Simulation summary

We ran HSE on CoPdPt2Cu10 (Pm, no. 6) (remark: doubtful: it includes the strain energy of another functional's geometry) and found that its enthalpy of mixing ΔH_mix from the R3m end members CoPtCu5 and PdPtCu5 is -21.00 meV/atom.